crystal	case	method	remark	Zr 3d core-level shift (CLS) referenced to the ideal bulk crystal [eV]
baddeleyite (O2Zr)	aluminum dopant on a zirconium site neighboring hydrogen in an interstitial position, charge -2, atom: Zr with 1 H at 1.96 Å and 7 O at 2.10 to 2.34 Å, 2.0 Å from the defect	PBEsol ΔSCF on r2SCAN geometries	such values missed their lab check, which had only other elements	-0.70